With r2SCAN, we obtain for an O interstitial defect in fluorite-type cobalt disilicide (lowest-energy structure on the migration pathway) (remark: not checked against measurements) a relaxation volume of 10.2 Å³.
With optB88-vdW//rev-vdW-DF2, we obtain for F atom transfer from adsorbed SiF₂I₂ to the Si-terminated (112) surface of tetragonal WSi₂, leaving SiFI₂* (remark: the same calculation in rev-vdW-DF2 missed its lab check; a lower path, on which other bonds change too, may exist) an activation barrier from the adsorbed reactant of 0.78 eV and an energy of the transition state relative to the gas-phase reactant of 0.12 eV.
Calculations on single Ti atom on S-deficient freestanding monolayer 1H-TaS₂, one S atom removed from the top surface (at the saddle point for penetration through the sheet) with rev-vdW-DF2 yield a height above the sheet's mid-plane of -0.74 Å, a Bader charge of Ti of 1.49 e, a Hirshfeld moment of Ti of 0.00 μB, a net spin moment of 0 μB, a shortest Ti-S distance of 2.27 Å and a shortest Ti-Ta distance of 2.91 Å.
With r2SCAN, we obtain for an O atom (neighbours Ga at 1.83 Å (which has 4 O), Ga at 1.87 Å (3 O), Zn at 1.90 Å (4 O); 3.48 Å from the defect) at an O vacancy (charge 0; the missing O was bonded to 3 In and 1 Ga; nearest metals In at 1.5 Å, Ga at 1.8 Å, In at 2.6 Å, In at 2.7 Å and Ga at 3.2 Å) in InGaZnO₄ (amorphous, low density, 5.53 g/cm³) (remark: not checked against measurements; a learned potential made the glass; includes a lasting rearrangement of the glass; with the core hole its sign may differ) an initial-state O 1s binding-energy shift (relative to its element's mean in the defect-free film) of -0.17 eV and an initial-state O 1s binding-energy shift (relative to the same atom without the defect) of -0.33 eV.